First-principles data

Calculations on zirconium oxysulfate (I-4m2, #119) with DFT (PBEsol) yield an atomic volume of 12.7 Å3/atom.
Calculations on FeZr6Sb2 (P-62m, #189) with r2SCAN meta-GGA yield an atomic volume of 21.5 Å3/atom.
Calculations on AlAgNa (Cmcm, #63) with r2SCAN meta-GGA yield an atomic volume of 22.1 Å3/atom.
Calculations on Ti2Cr2CN3 (Imm2, #44) with r2SCAN meta-GGA yield an atomic volume of 9.3 Å3/atom.
Calculations on Au4CaLi2 (I4/mmm, #139) with DFT (PBE) yield an atomic volume of 19.1 Å3/atom.
Calculations on In2Hg3Se6 (P31m, #157) with optB86b-vdW yield an atomic volume of 29.5 Å3/atom.
With r²SCAN+rVV10, we obtain for CdCl2-type cadmium(II) bromide an atomic volume of 28.8 Å3/atom.
Calculations on SnPtS (Pmn21, #31) with r2SCAN meta-GGA yield an atomic volume of 20.2 Å3/atom.
With r2SCAN meta-GGA, we obtain for K2NbO4H (P21, #4) an atomic volume of 13.5 Å3/atom.
Calculations on NH3OF4 (P1, #1) with r²SCAN+rVV10 yield an atomic volume of 10.3 Å3/atom.
With DFT (PBEsol), we obtain for OsBaNaH7 (C2221, #20) an atomic volume of 12.3 Å3/atom.
With r2SCAN meta-GGA, we obtain for ReMo3 (Fm-3m, #225) an atomic volume of 15.4 Å3/atom.